Computed values

1. Li7Sn3 [No. 11]: DFT-r2SCAN energy width of the hyperbolic regime 0.00 eV, CIE 1976 a,b chroma 2, lightness index L* 72, a* 1, CIELAB b* -2, minimum principal-axis plasma energy ħω_p,min 2.63 eV
2. KAg2As [P4/nmm]: DFT-r2SCAN volumetric mass density 5.03 g cm⁻³, energy relative to competing phases -6 meV atom⁻¹
3. Cs2InAlF6 [Fm-3m]: r²SCAN+rVV10 ΔEf -3.21 eV per atom
4. Tl5S2I [No. 127]: DFT-HSE06 calculated Eg 0.72 eV